First-principles data

Task: estimate the LDA result for B₂NAs (P-6m2) (lattice parameters set to B₂NP values) (remark: doubtful: the gap is so narrow that the bands may be inverted).
Answer: CBM effective mass 0.04 mₑ

Task: estimate the GGA-PBE result for V₂CdO₆ (C2/m) (remark: doubtful).
Answer: CBM effective mass 3.97 mₑ

Q: What does rev-vdW-DF2 give for HfSiN₂O (Cc)?
A: The CBM effective mass is 0.52 mₑ.

Q: What does GGA-PBEsol give for AlN (+1% axial strain in the [0001] direction)?
A: The CBM effective mass is 0.29 mₑ.

In experiments on unstrained SiC (zincblende, F-43m), the electron mass is 0.31 m_e.
Q: What does GGA-PBEsol give for beta-SiC ((111) biaxial strain, ε = -1.5%)?
A: The CBM effective mass is 0.29 mₑ.

Q: What does GGA-PBEsol give for smithsonite (ZnCO₃) (R-3c) ((0001) biaxial strain, ε = -0.8%)?
A: The CBM effective mass is 0.68 mₑ.

Q: What does revPBE give for GeTi3O8 (Pmmm) (on the lattice of HfTi3O8)?
A: The CBM effective mass is 0.49 mₑ.

Q: What does GGA-PBEsol give for SnSiO₄ (C2/m) (ε_biax = +2% in the (100) plane, all other strains zero)?
A: The CBM effective mass is 0.55 mₑ.

Q: What does GGA-PBEsol give for Al₂Ga₂Bi₂S₉ (Pbam)?
A: The CBM effective mass is 0.20 mₑ.

Q: What does r²SCAN give for SnZrPb₂O₆ (P4mm)?
A: The CBM effective mass is 0.36 mₑ.

Q: What does MS2 give for Cs3LuBr6 (Fm-3m)?
A: The CBM effective mass is 0.41 mₑ.

Task: estimate the GGA-PBE result for B2 RbBr (+2.25% axial strain in the [110] direction).
Answer: CBM effective mass 0.33 mₑ

Q: What does WC give for paraelectric LiNbO3 (R-3c) (remark: doubtful)?
A: The CBM effective mass is 0.56 mₑ.

Task: estimate the GGA-PBE result for Al₄P₃N (P-43m) (remark: doubtful).
Answer: CBM effective mass 0.22 mₑ

Task: estimate the LDA result for In3GaP4 (Cm) (remark: doubtful: the gap is so narrow that the bands may be inverted).
Answer: CBM effective mass 0.03 mₑ

Q: What does LDA give for Ga₃InO₆ (R3) ((0001) biaxial strain, ε = +1%)?
A: The CBM effective mass is 0.21 mₑ.

Q: What does GGA-PBEsol give for Cd2SnSiO6 (R3) (-1.2% biaxial strain in the (10-10) plane)?
A: The CBM effective mass is 0.22 mₑ.

Experiment gives TiBaO3 (P4mm) an electron mass of 6.5 m_e.
Task: estimate the LDA result for cubic TiBaO₃ (Pm-3m).
Answer: CBM effective mass 0.54 mₑ

Q: What does AM05 give for SnHfPb₂O₆ (I4mm) (4 GPa)?
A: The CBM effective mass is 0.30 mₑ.

Task: estimate the mBJ result for TlSbHf₂O₆ (Amm2).
Answer: CBM effective mass 0.43 mₑ

Q: What does MS2 give for a 2D slab of NiH₂O₂?
A: The CBM effective mass is 0.69 mₑ.

Task: estimate the LDA result for Ga6AlN7 (C2/m) (remark: doubtful).
Answer: CBM effective mass 0.23 mₑ

Task: estimate the LDA result for YGaN2 (P3m1).
Answer: CBM effective mass 0.15 mₑ

Task: estimate the LAK result for ZnSnTe₂ (Pmn2₁).
Answer: CBM effective mass 0.16 mₑ

Task: estimate the GGA-PBE result for Zr₃Hf₃N₄O₆ (Cm) (+2% axial strain in the [010] direction) (remark: doubtful).
Answer: CBM effective mass 0.98 mₑ

Q: What does GGA-PBEsol give for ScInN2 (I41/amd)?
A: The CBM effective mass is 0.21 mₑ.

Q: What does GGA-PBE give for Zr₂PbBaO₆ (Pmm2) (applied [001]–[100] shear of +4.5%)?
A: The CBM effective mass is 0.67 mₑ.

Task: estimate the LDA result for H₄ScNF₄ (I4/mcm) (2 GPa).
Answer: CBM effective mass 0.58 mₑ

Task: estimate the GGA-PBEsol result for half-Heusler NiTiSi.
Answer: CBM effective mass 0.90 mₑ

Task: estimate the SCAN result for Hf₂TiKO₆ (Amm2) (remark: doubtful).
Answer: CBM effective mass 6.38 mₑ

Q: What does GGA-PBEsol give for Al₃InPAs₃ (Pm) (-0.8% axial strain in the [001] direction)?
A: The CBM effective mass is 0.28 mₑ.

Task: estimate the WC result for K₃Cl₂I (P-6m2) (6 GPa).
Answer: CBM effective mass 0.46 mₑ